Simulation summary

compound	space group	functional	remark	energy of mixing ΔE<sub>mix</sub> (reference states: Li<sub>2</sub>CuW<sub>2</sub>O<sub>8</sub> and Li<sub>2</sub>CuMo<sub>2</sub>O<sub>8</sub>, both in space group P-1) [meV per atom]
WMoCuLi<sub>2</sub>O<sub>8</sub>	P1, triclinic	PBE+U	doubtful: it includes the strain energy of another functional's geometry	1.656